DFT results

r²SCAN run on Nb6TiHf (Cmmm) finished: cohesive energy including spin-orbit coupling = 6.03 eV atom⁻¹
r²SCAN run on Zn4PdTi3 (P4/mmm) finished: EFG tensor eigenvalue V_zz for Pd = -1.15 ×10²¹ V/m², EFG asymmetry parameter η at the Pd site = 0.00, size of the Pd NMR quadrupolar coupling C_Q = 18.4 MHz, highest-frequency Pd NQR line = 5.51 MHz